First-principles data

TaGa3 (I4/mmm); DFT-PBEsol; lattice constant a: 3.777 Å; lattice constant c: 8.631 Å; density: 10.52 g/cm³; mean distance to the nearest neighbour: 2.671 Å [experiment: a = 3.796, c = 8.704 Å (D022)]
CsRbFCl (P4/mmm); PET-MAD-S 1.6 (machine-learned potential); elastic constant C44: 6.26 GPa; Poisson's ratio (Hill average): 0.275; longitudinal speed of sound in a polycrystal: 3.032 km/s; transverse speed of sound in a polycrystal: 1.689 km/s; elastic Debye temperature: 172.4 K
TaNbP2 (Imm2), +1.5% uniaxial strain along [010]; DFT (LDA); volume: 15.4 Å³ per atom
LiSbS₂ (Pmmm); DFT-PBEsol; lowest optical phonon at the zone centre (negative if imaginary): -80.01 cm⁻¹